LaTa2Fe3 (P4/mmm, #123), (101) facet, 11.6 Å film
functional: r2SCAN+rVV10
γ_surf: 2.7 J/m²

KZn4P3 (R-3m, #166), (11-20) facet, 6.0 Å film
functional: HSE06
γ_surf: 0.6 J/m²